Within DFT-PBEsol, the (11$\bar{2}$0) surface of ordered ZnS$_{0.5}$Te$_{0.5}$ [R3m] (film 6.1 angstroms in thickness) is found to have an electron affinity of 3.79 eV.